Simulation summary

compound; case; functional; remark; result
am-InGaZnO4; "O atom (bonded to 2 Ga and 1 Zn; 2.92 Å from the defect) at an O vacancy holding two H (charge 0; as two H on metals; the missing O was bonded to 2 Ga and 1 Zn; nearest metals Ga at 1.7 Å, Ga at 1.9 Å, Zn at 2.0 Å, Zn at 3.8 Å and In at 3.9 Å)"; LAK on r2SCAN geometries; "such values missed their lab check; a learned potential made the glass"; electric quadrupole coupling constant C_Q of the O-17 nucleus 4.61 MHz
gaseous Rh(Me-amd)2⁻; anion of: bis(N,N'-dimethylacetamidinato)rhodium; ωB97M-V//ωB97X-D3(BJ); -; lowest-energy spin multiplicity 1
a free-standing (100) film of 8 cation layers cut from non-polar orthorhombic (Pbcn) HfO2; indexed on a 4.9 × 5.7 × 5.2 Å cell, bare; r2SCAN+rVV10; "the same calculation in HSE06 missed its lab check; the k-mesh can miss a band edge"; E_vac − E_VBM(bulk) averaged over both surfaces 8.15 eV
gas-phase dissociative ionization e⁻ + SnMe3(acac) → SnMe3⁺ + acac + 2 e⁻; acac: acetylacetonato; ωB97M-V//ωB97X-D3(BJ); not checked against measurements; reaction threshold energy from thermochemistry at 0 K 9.58 eV
the gas-phase ligand exchange WOCl4 + Al(C2H5)3 → WO(C2H5)Cl3 + Al(C2H5)2Cl; -; ωB97X-D3(BJ); -; "W-C bond length in the first product (bond formed by the reaction) 2.14 Å; first-product Mayer bond order for the newly created W–C bond 0.97; Hirshfeld charge of W in the first product 0.69 e; length of the newly formed Al–Cl bond in the second product 2.11 Å; second-product Mayer bond order for the newly created Al–Cl bond 1.14; Hirshfeld charge on Al in the second product 0.56 e"
gaseous HfMeF2⁻; singlet, anion of: difluoro(methyl)hafnium; ωB97X-D3(BJ); -; "zero-point energy 0.977 eV; max. harmonic vib. freq. 3077 cm^-1"
diffusion of the Ru self-interstitial along the coincidence interface of RuAl(110) with Ti(0001); matched at 10:18 surface cells, rotated by 5.3°, Ti strained by -2.2% and -4.2%; DFT (PBEsol); "the same calculation in r2SCAN missed its lab check; an idealized interface"; defect formation energy at the boundary minus that of the same defect in bulk RuAl -4.92 eV
amorphous In-Ga-Zn oxide (In:Ga:Zn = 4:1:1); "In atom (with a share of the trapped electrons; neighbours O at 2.15, 2.20, 2.26, 2.37 and 2.51 Å; nearest metal Ga at 2.81 Å; 1.71 Å from the defect) at an O vacancy holding one H (charge -1; as H on metal; the missing O was bonded to 3 In and 1 Zn; nearest metals Ga at 1.7 Å, In at 1.7 Å, In at 2.5 Å, In at 2.9 Å and Zn at 3.2 Å)"; LAK ΔSCF on r2SCAN geometries; "not checked against measurements; a learned potential made the glass; metals trap two of the electrons, and in HSE06 such forms are almost never as stable as charge +1; without the cell's charged background, about 0.2 eV higher per unit of positive charge"; XPS chemical shift ΔE_b of the In 3d level relative to its mean in the defect-free film -0.31 eV
AlHCl2(ads) → AlHCl(ads) + Cl(ads) on Al-terminated γ-TiAl(110); -; RPBE//rev-vdW-DF2; this method puts whole depositions too far uphill; ΔE of reaction with adsorbates at infinite separation 0.26 eV
gas-phase reaction TaF5 + H2 → TaHF4 + HF; -; ωB97M(2)//PBE0-D3(BJ); "not checked against measurements; the saddle lies below the separated products"; one-step activation enthalpy at 298 K relative to the separated reactants 148.9 kJ/mol
stack of α-In2Se3-type Ga2Se3 (fourfold side down), α-In2Se3-type Ga2Se3 (fourfold side up) and α-In2Se3-type Ga2Se3 (fourfold side down) (bottom to top) in AbBcA BcAaB AbBcA stacking; site letters run upward through the stack, cations lowercase and anions uppercase; optB86b-vdW; not checked against measurements; "V_2 − V_1 (mean electrostatic potential at each layer's atoms, layers numbered from the bottom) 2.9 mV; V_3 − V_2 (mean electrostatic potential at each layer's atoms, layers numbered from the bottom) -12.9 mV"
single Na adatom on free-standing monolayer h-BN containing a B monovacancy with its 3 edge atoms substituted by O; -; HSE06+rVV10 on r2SCAN+rVV10 geometries; the same calculation in r2SCAN+rVV10 missed its lab check; "binding energy at the most stable site, relative to the free atom (positive = bound) 0.41 eV; transition-state energy for penetration relative to the free atom 3.03 eV; ΔE_min (ref. adatom on pristine sheet) -0.27 eV; saddle-point energy for permeation through the sheet, relative to an adatom on the pristine sheet 3.17 eV"
gaseous [SbI3]2; -; PBE0-D3(BJ); -; "electric dipole moment 1.49 D; ε_HOMO -7.37 eV; calculated frontier orbital energy gap 4.44 eV; zero-point vibrational correction 10.2 kJ/mol; standard-state entropy at 298 K 604 J/(mol K); harmonic frequency of the strongest IR band 188 cm^-1"
bare (110) face of tungsten; inhibitor layer of 2,2,6,6-tetramethyl-3,5-heptanedione (enol) (bound by Hthd → C11H19O2* + ½ H2), 0.7 molecules per nm² in a 1.48 nm² surface cell; r2SCAN+rVV10; this form may be reached only by further steps; "mean carbon-tungsten bond length to the surface 2.31 Å; mean oxygen-tungsten bond length to the surface 2.13 Å; mean charge of a molecule's largest adsorbed fragment from Bader analysis -1.97 e; shift in the slab cell's dipole moment on inhibitor coverage, relative to the uninhibited surface (positive end towards vacuum counted as positive) 0.82 e Å"
O-deficient orthorhombic Pca2_1 HfO2 with uncompensated vacancies on 3.12% of the O sites; (001) film at 0% biaxial strain, Hf32O62 cell, uniform polarization reversal with the polar and spacer layers swapping roles; r2SCAN+rVV10; not checked against measurements; "ΔE_sw (switching barrier) 84.0 meV per formula unit; energy of the switched state referenced to the as-built state, dopants staying on the same sites 14.7 meV per formula unit; switched charge density along c divided by two (P_s) 54.6 μC/cm2"
F substituting for one Ti atom at a depth of 5.1 Å in Si/Ti-terminated Ti5Si3(0001); F moves off-site on relaxation; rev-vdW-DF2; -; "F height above the topmost atoms of the clean surface -3.76 Å; off-site relaxation distance of fluorine 2.32 Å; nearest F–Ti separation 2.17 Å; Bader charge on F -0.84 e; maximum displacement of the host atoms 0.13 Å"